Computed values

crystal  space group  method  calculated direct gap E_g^dir [eV]  D_calc [g/cm³]
cesium sodium cobalt iodide CsNaCoI₄  No. 82  DFT-HSE06  3.88  3.60